1. GaAlN2 (R3m): r²SCAN calculated energy band gap 3.36 eV